Computed values

According to r²SCAN+rVV10, NaLuO2 in C2/c has a D_calc of 7.56 g/cc, an energy above the lowest-energy combination of other phases of -147 meV per atom and an E_coh per atom of 5.97 eV per atom.
According to r²SCAN+rVV10, SrLuCuS3 in Cmcm has a D_calc of 5.64 g/cc, an energy above the lowest-energy combination of other phases of -51 meV per atom and an E_coh per atom of 5.26 eV per atom.
At the r2SCAN meta-GGA level, monoclinic lithium indium chloride shows a D_calc of 2.72 g/cc, an energy above the lowest-energy combination of other phases of 20 meV per atom and an E_coh per atom of 3.27 eV per atom.
At the DFT (PBEsol) level, MnNb2O7 in C2/c shows a D_calc of 5.37 g/cc.